compound, case, theory, remark, result
"hydroxylated m-ZrO₂(1̄11), bridging OH coverage 4.5 nm⁻²", "reaction O-H* + Mo(PhEt)2 → O-Mo(PhEt)(PhEt·H)* (Mo(PhEt)2 = bis(ethylbenzene)molybdenum), lateral cell area 1.33 nm², under 10 Pa of gas", transition-state theory on optB88-vdW//r2SCAN+rVV10, "r2SCAN+rVV10 missed its lab check on sticking probabilities; a lower path may exist; the product can fall back, so it assumes a further step that takes 1 s; with estimated vibrations", "log10 of the net rate per site in s⁻¹, ignoring competing reactions (150 °C) -5.3; log10 of the net rate per site in s⁻¹, ignoring competing reactions (250 °C) -7.0; log10 of the net rate per site in s⁻¹, ignoring competing reactions (350 °C) -8.3; log10 of the net rate per site in s⁻¹, ignoring competing reactions (450 °C) -9.1"
clean m-HfO₂(001), "etch step *HfCl2 + HCl(g) → *HfCl2-Cl + H (on 1 O) (HCl splitting its H-Cl bond; once the site has reacted with 2 HCl), simulation cell with a 1.06 nm² cross-section parallel to the surface", rev-vdW-DF2//r2SCAN+rVV10, "not checked against measurements; the surface is metastable, as it has a lower form", reaction energy (from the separated reactants to the product) -0.86 eV